α-cristobalite SiO2(101) surface with 4.9 single silanol groups per nm², band of the Hf-N stretch of N bonded to two C, Hf and Zn (mixed with the skeletal bend at N bonded to two C, Hf and Zn; skeletal bend at Zn bonded to N and three O; one mode per cell) at the reacting site after the step Zn-O-H* + Hf(NMe2)4 → Zn-O-Hf(NMe2)3* + HNMe2 (earlier: ZnMe2 binds at O-H and loses Me as CH4, then H2O replaces the grafted group's Me with OH, releasing CH4), simulation cell of 1.6 nm² / rev-vdW-DF2 (remark: the product may have lower forms) / mean bond length ⟨r⟩ of the stretching bonds: 2.186 Å